Si<sub>2</sub>H<sub>6</sub>(ads) → 2 SiH<sub>3</sub>(ads) on Mo(110) with 7.1 preadsorbed F atoms per nm², supercell area of 1.12 nm² by harmonic transition-state theory on rev-vdW-DF2 (remark: this method missed its lab check on clean surfaces' barriers; the layer rearranges into a higher form than its reference, and a lower one may exist; an adsorbate has partly split; an adsorbed state may be short-lived; it may split as it lands; further bonds break past the saddle) → log10 of the forward rate constant in s⁻¹ at 200 °C 10.1, log10 of the forward rate constant in s⁻¹ at 300 °C 10.6, log10 of the forward rate constant in s⁻¹ at 400 °C 10.9
the reaction SiH2OC(CF3)(CHC(CF3)(O))* → hfac* + SiH2* on Ru(0001), hfac: hexafluoroacetylacetonate by harmonic transition-state theory on RPBE//rev-vdW-DF2 → log10 of the forward rate constant in s⁻¹ at 200 °C 8.6, log10 of the forward rate constant in s⁻¹ at 300 °C 9.4, log10 of the forward rate constant in s⁻¹ at 400 °C 10.0, log10 of the reverse reaction rate per site in s⁻¹ at unit coverages and 300 °C 8.4